{"formula": "LuSeBr", "sg": "#59", "xc": "r²SCAN+rVV10", "closest Lu–Br contact distance [Å]": 2.75, "closest Lu–Se contact distance [Å]": 2.77}
{"formula": "TaTlK2Te4", "sg": "#82", "xc": "r²SCAN+rVV10", "closest Ta–Te contact distance [Å]": 2.61, "closest Tl–Te contact distance [Å]": 3.27, "closest K–Te contact distance [Å]": 3.38}
{"formula": "Mo6CsSe7", "sg": "#148", "xc": "DFT-r2SCAN", "closest Mo–Se contact distance [Å]": 2.53, "closest Cs–Se contact distance [Å]": 3.64}
{"formula": "TiCr2Na2Se6", "sg": "#12", "xc": "DFT-r2SCAN", "closest Cr–Se contact distance [Å]": 2.55, "closest Ti–Se contact distance [Å]": 2.57, "closest Na–Se contact distance [Å]": 2.96}
{"formula": "Ba2AsSe5", "sg": "#8", "xc": "r²SCAN+rVV10", "shortest Se–Se bond length [Å]": 2.36, "closest As–Se contact distance [Å]": 2.37, "closest Ba–Se contact distance [Å]": 3.30}
{"formula": "CsPbMn2Cl8", "sg": "P-3", "xc": "r²SCAN+U+rVV10", "closest Mn–Cl contact distance [Å]": 2.28, "closest Pb–Cl contact distance [Å]": 2.74, "closest Cs–Cl contact distance [Å]": 3.75}
{"formula": "Sc4CSe", "sg": "#15", "xc": "DFT-r2SCAN", "closest Sc–C contact distance [Å]": 2.27, "closest Sc–Se contact distance [Å]": 2.62}
{"formula": "Al2ZnLaSi", "sg": "#107", "xc": "DFT-r2SCAN", "closest Zn–Si contact distance [Å]": 2.45, "closest Zn–Al contact distance [Å]": 2.54, "closest La–Si contact distance [Å]": 3.22}
{"formula": "SnRh2Ba", "sg": "#59", "xc": "DFT-r2SCAN", "closest Rh–Sn contact distance [Å]": 2.65, "closest Ba–Rh contact distance [Å]": 3.31}
{"formula": "Ni3Nd4O8", "sg": "#139", "xc": "r²SCAN+U", "closest Ni–O contact distance [Å]": 1.99, "closest Nd–O contact distance [Å]": 2.33}
{"formula": "Sc6As2Se3S", "sg": "C2/m", "xc": "DFT-r2SCAN", "closest Sc–S contact distance [Å]": 2.59, "closest Sc–As contact distance [Å]": 2.66, "closest Sc–Se contact distance [Å]": 2.75}
{"formula": "Rb2CuHgCl6", "sg": "I4/mmm", "xc": "r²SCAN+rVV10", "closest Cu–Cl contact distance [Å]": 2.28, "closest Hg–Cl contact distance [Å]": 2.39, "closest Rb–Cl contact distance [Å]": 3.61}
{"formula": "Cr3Co3Sb2O16", "sg": "#1", "xc": "r²SCAN+U", "closest Cr–O contact distance [Å]": 1.81, "closest Co–O contact distance [Å]": 1.83, "closest Sb–O contact distance [Å]": 1.93}
{"formula": "AcLaNa2Se4", "sg": "#10", "xc": "r²SCAN+rVV10", "closest La–Se contact distance [Å]": 3.02, "closest Na–Se contact distance [Å]": 3.06, "closest Ac–Se contact distance [Å]": 3.09}
{"formula": "AgPd2Ba3", "sg": "#167", "xc": "DFT-r2SCAN", "closest Pd–Ag contact distance [Å]": 2.73, "closest Ba–Pd contact distance [Å]": 3.24}
{"formula": "BaSr2CaCu", "sg": "P4/mmm", "xc": "DFT-r2SCAN", "closest Ca–Cu contact distance [Å]": 2.95, "closest Sr–Cu contact distance [Å]": 3.09, "closest Ba–Sr contact distance [Å]": 4.27}